| compound | symmetry | case | theory | remark | result |
|---|---|---|---|---|---|
| Mg4Zn3NiO8 | No. 156 | - | r2SCAN meta-GGA | doubtful: the cell and its end members may not have kept one structure | energy of mixing from MgZnO2 and MgNiO2 in the P3m1 structure 38.13 meV/atom |
| PtAuBi2 | R-3m | - | PET-OMAD-S (machine-learned potential) | doubtful: it relaxed to a cell whose proportions differ from the given one's by over 8% | shear modulus (Hill average) 12.87 GPa; Young's modulus (Hill average) 36.53 GPa; elastic constant C11 88.28 GPa; elastic constant C12 58.55 GPa; elastic constant C13 80.93 GPa; elastic constant C33 105.4 GPa |
| ScBi2S4Br | No. 12 | neutral Bi monovacancy (V(Bi)), 48-site supercell | OFR2 | doubtful: differences from other cells or methods may come from unequal k-meshes, smearings or other settings | largest spin moment on one atom 0.237 μB |
| Ta5Mo4Ni | P4/mmm | (110) surface, 9.0 Å film | vdW-DF2 | - | density of states within about 0.2 eV of the Fermi level 0.845 states/eV per atom |
| Ru2RhCo5 | No. 156 | - | HISS | - | density of states within about 0.4 eV of the Fermi level 0.351 states/eV per atom; spin polarisation near the Fermi level -19.36 %; largest spin moment on one atom 2.345 μB |
| Sr2SiS4 | No. 40 | neutral Li interstitial defect (Li(i)), relative to the pure elements, supercell of 28 atoms | DFT-LDA | doubtful: it includes the strain energy of another functional's geometry | formation energy 0.14 eV |
| Fe6Co5Ni | - | (10-10) thin film, ~10 Å thick ({211} of the parent cubic lattice), outermost Fe replaced by Ru | BEEF-vdW | doubtful: the cells may differ in a second way, such as a distortion that only some of them made, so their differences needn't come from the stated change | net magnetic moment 2.00 μB per atom |
| Hf5TiN5 | No. 12 | - | r2SCAN meta-GGA | - | shortest distance between two atoms 2.171 Å |
| Y4Ag4SeS3Te4 | No. 6 | - | HSE06 hybrid DFT | - | calculated band gap 2.27 eV |
| ordered LaP0.2As0.8(100) surface | No. 71 | thickness t = 8.6 Å | HSE06 hybrid DFT | - | calculated band gap 0.46 eV |
| HfZrS2Se2 | No. 6 | - | r²SCAN+D3(BJ) | - | mean spacing of the layers 6.032 Å |
| Zr4C3O | No. 65 | - | HSE06 hybrid DFT | - | calculated band gap 0.00 eV |
| zirconium monosulfide (ZrS) | No. 129 | Na at the Zr position (Na(Zr)), 1-in-16 replacement | r2SCAN meta-GGA | - | substitution energy 0.08 eV |
| silver gallium ditelluride (AgGaTe2) | No. 160 | (11-20) surface, thickness t = 4.4 Å | r²SCAN+SOC | - | surface energy 0.13 J/m² |
| Cd8SSeTe6 | No. 160 | neutral Te monovacancy (V(Te)) (site 3 of 6), relative to the pure elements, supercell of 48 atoms | r2SCAN meta-GGA | - | formation energy 2.77 eV |
| nickel monoselenide (NiSe) | No. 176 | (0001) surface, thickness t = 3.7 Å | DFT (PBEsol) | - | electron affinity 4.94 eV |